At the r2SCAN + T-matrix and Boltzmann transport level, Mn on C's site in β-SiC (charge +1, 2 unpaired electrons, Mn relaxed off the site, like an interstitial beside a vacancy, no free-carrier scattering) (remark: this method missed its lab check on dopants that give free carriers; the defect's scattering is probably a little low; leaves out scattering by the defect's spin or reorientation; may not be converged in the phonon mesh) shows a lattice thermal conductivity at 300 K for a defect concentration of 1 × 10¹⁷ cm⁻³ of 502 W/(m K), a lattice thermal conductivity (LTC) with 1 × 10^18 defects/cm^3 at T = 300 K of 479 W/(m K), a lattice thermal conductivity at 300 K for a defect concentration of 1 × 10¹⁹ cm⁻³ of 369 W/(m K) and a 300 K lattice thermal conductivity at a defect density of 1E20 cm-3 of 198 W/(m K).